Computed values

## CuC5H6O4·H2O (P21/c)
r2SCAN+U+rVV10 results
volumetric mass density: 2.16 g/cc
signed distance to the hull of all other phases (positive above): 131 meV atom⁻¹

## B2 TaRu
r²SCAN results
volumetric mass density: 14.84 g/cc
E_coh: 7.46 eV per atom
N(EF): 0.993 per eV per atom
measured: TaRu (L1_0, P4/mmm): density 14.83 g/cm³

## Sc2SbO (Pmmn)
r²SCAN results
volumetric mass density: 5.24 g/cc
signed distance to the hull of all other phases (positive above): 45 meV atom⁻¹
E_coh: 5.53 eV per atom
N(EF): 0.40 per eV per atom

## Si2TeS (P21/m)
r2SCAN+rVV10 results
volumetric mass density: 3.62 g/cc
signed distance to the hull of all other phases (positive above): 170 meV atom⁻¹
E_coh: 3.96 eV per atom
N(EF): 0.02 per eV per atom

## Ag3Zr2F14 (C2/m)
r²SCAN results
volumetric mass density: 4.44 g/cc
signed distance to the hull of all other phases (positive above): 26 meV atom⁻¹
E_coh: 4.41 eV per atom

## CuIn2AsTe2 (I-4m2)
r2SCAN+rVV10 results
volumetric mass density: 5.88 g/cc
signed distance to the hull of all other phases (positive above): 2 meV atom⁻¹
E_coh: 3.24 eV per atom

## NaNi3O5 (Pnma)
r²SCAN results
volumetric mass density: 5.22 g/cc
signed distance to the hull of all other phases (positive above): 38 meV atom⁻¹
E_coh: 4.46 eV per atom

## MnCo5Ga2 (P4/mmm)
r²SCAN results
volumetric mass density: 8.81 g/cc
signed distance to the hull of all other phases (positive above): -25 meV atom⁻¹
E_coh: 4.24 eV per atom
N(EF): 0.38 per eV per atom

## KGaTe2 (I-42d)
r2SCAN+rVV10 results
volumetric mass density: 4.30 g/cc
signed distance to the hull of all other phases (positive above): 51 meV atom⁻¹
E_coh: 3.03 eV per atom

## LiOH (P4/nmm)
r2SCAN+rVV10 results
volumetric mass density: 1.56 g/cc
signed distance to the hull of all other phases (positive above): 7 meV atom⁻¹
E_coh: 3.93 eV per atom
measured: density 1430 kg/m³, cohesive energy 1111.1 kJ/mol (298 K)

## Mn5Al2B2 (Cmce)
r²SCAN results
volumetric mass density: 5.67 g/cc
signed distance to the hull of all other phases (positive above): 108 meV atom⁻¹
E_coh: 4.22 eV per atom
N(EF): 0.38 per eV per atom

## NdFe4Al8 (I4/mmm)
r²SCAN results
volumetric mass density: 4.99 g/cc
signed distance to the hull of all other phases (positive above): -25 meV atom⁻¹
N(EF): 0.53 per eV per atom

## Ru2BeGe (Fm-3m)
r2SCAN+rVV10 results
volumetric mass density: 9.76 g/cc
signed distance to the hull of all other phases (positive above): 41 meV atom⁻¹
E_coh: 5.61 eV per atom
N(EF): 0.71 per eV per atom

## V3Mo2B6 (Cmmm)
r²SCAN results
volumetric mass density: 6.76 g/cc
signed distance to the hull of all other phases (positive above): 19 meV atom⁻¹
E_coh: 6.41 eV per atom
N(EF): 0.50 per eV per atom

## CrNi3Sb4 (P-3m1)
r²SCAN results
volumetric mass density: 8.19 g/cc
signed distance to the hull of all other phases (positive above): 21 meV atom⁻¹
E_coh: 3.66 eV per atom
N(EF): 0.45 per eV per atom

## MnCuAl2 (P4/mmm), no spin
r²SCAN results
volumetric mass density: 5.75 g/cc
E_coh: 3.68 eV per atom
N(EF): 1.057 per eV per atom

## CdGa4P4S (R3m)
r²SCAN results
volumetric mass density: 4.30 g/cc
signed distance to the hull of all other phases (positive above): 21 meV atom⁻¹
E_coh: 3.45 eV per atom

## C16 Zr2Ni, no spin
r²SCAN results
volumetric mass density: 7.29 g/cc
E_coh: 5.65 eV per atom
N(EF): 0.943 per eV per atom
measured: Zr2Ni (I4/mcm): density 7.234 g/cm³ (single crystal, 293 K)

## Ba2BiNbO6 (R-3)
r2SCAN+rVV10 results
volumetric mass density: 7.15 g/cc
signed distance to the hull of all other phases (positive above): 18 meV atom⁻¹
E_coh: 5.85 eV per atom

## γ-TiH (P42/mmc)
r²SCAN results
volumetric mass density: 4.10 g/cc
signed distance to the hull of all other phases (positive above): -8 meV atom⁻¹
E_coh: 3.93 eV per atom
N(EF): 0.44 per eV per atom

## V4SiTe4S4 (F-43m)
r²SCAN results
volumetric mass density: 4.72 g/cc
signed distance to the hull of all other phases (positive above): 69 meV atom⁻¹
E_coh: 4.19 eV per atom

## NbFeB (Cmcm)
r²SCAN results
volumetric mass density: 7.63 g/cc
signed distance to the hull of all other phases (positive above): 53 meV atom⁻¹
E_coh: 6.26 eV per atom
N(EF): 0.29 per eV per atom

## Ti3MoN4 (Pm-3m)
r²SCAN results
volumetric mass density: 6.37 g/cc
signed distance to the hull of all other phases (positive above): 95 meV atom⁻¹
E_coh: 6.35 eV per atom
N(EF): 0.56 per eV per atom

## AgFe2InTe4 (I-42m)
r2SCAN+rVV10 results
volumetric mass density: 5.78 g/cc
signed distance to the hull of all other phases (positive above): 95 meV atom⁻¹
E_coh: 3.33 eV per atom